{"formula": "Ba2Sr2PBr5", "sg": "Immm", "xc": "DFT-PBEsol", "remark": "doubtful: the cell and its end members may not have kept one structure", "energy of mixing from Sr4PBr5 and Ba4PBr5 in the C2/m structure [meV/atom]": -12.90}